Sr2FeNbO6 [Fm-3m] / hybrid DFT (HSE06) (remark: doubtful: it includes the strain energy of another functional's geometry) / formation energy -2.78 eV per atom
FePd<sub>8</sub>Cu<sub>2</sub> [#12] / DFT (PBEsol) / V/N 13.8 Å³ per atom
Ti<sub>6</sub>MoAl<sub>5</sub> [#65] / optPBE-vdW / theoretical band-gap energy 0.00 eV
Mo<sub>2</sub>V<sub>2</sub>C<sub>3</sub> [#160], 8 GPa / DFT (r2SCAN) / a-axis length 2.942 Å / lattice parameter c 28.66 Å / density 7.647 g/cm³ / average nearest-neighbor distance ⟨d<sub>NN</sub>⟩ 2.063 Å / minimum first-shell distance around V 1.997 Å / distance from vanadium to the furthest atom in its first coordination sphere 2.088 Å
InAlPAs [#156], ε_[1-100] = -1.5%, uniaxial / MGGAC / harmonic average of the effective mass of holes over crystal directions 0.329 m_e
Ti<sub>4</sub>CoNi<sub>8</sub>Al<sub>3</sub> [#123], 8 GPa / hybrid DFT (HSE06) / DOS within ~0.4 eV of E<sub>F</sub> 0.409 states/eV per atom / spin polarisation near the Fermi level 21.95 % / largest local spin magnetic moment μ<sub>spin</sub> 2.020 Bohr magnetons
Cd<sub>2</sub>Zn<sub>2</sub>SeTe<sub>3</sub> [#115] / GW (G₀W₀@HSE06) / theoretical smallest direct gap 1.944 eV / median of the energy distribution of optical transitions 5.610 eV
Rh<sub>4</sub>Fe [#166] / DFT (r2SCAN) / DOS within ~0.2 eV of E<sub>F</sub> 1.227 states/eV per atom / spin polarisation near the Fermi level -12.46 % / largest local spin magnetic moment μ<sub>spin</sub> 3.121 Bohr magnetons
Au<sub>7</sub>Co [#225], at the lattice parameters of Ir<sub>7</sub>Co / WC / total magnetic moment per atom 0.15 μB per atom
Sr<sub>3</sub>Hg<sub>2</sub>P<sub>4</sub> [#12], (010) biaxial strain, ε<sub>∥</sub> = +3%, ε<sub>⊥</sub> = 0 / DFT (LDA) / theoretical band-gap energy 0.00 eV
ZrVPt<sub>2</sub>Se<sub>8</sub> [#10] / hybrid DFT (HSE06) (remark: doubtful: it includes the strain energy of another functional's geometry) / formation energy -0.77 eV per atom
KAlTe<sub>2</sub> [#84] / mBJ / electron effective mass 1.12 m_e
geikielite (MgTiO<sub>3</sub>) [#148] / TASK / theoretical smallest direct gap 4.596 eV [lab value: band gap = 3.7 eV (geikielite)]
CaNi<sub>2</sub>Sb<sub>2</sub> [#139] / SevenNet-0 (machine-learned potential) / V/N 20.5 Å³ per atom
TiTaFeCo [F-43m] / r²SCAN+rVV10 / total magnetic moment per atom 0.45 μB per atom
CoPd<sub>5</sub> [#189], magnetic ordering: 120° spiral / DFT (LDA) / DOS within ~0.4 eV of E<sub>F</sub> 1.569 states/eV per atom / largest local spin magnetic moment μ<sub>spin</sub> 2.202 Bohr magnetons / relative energy vs. the run started with all spins parallel 88.49 meV per Co atom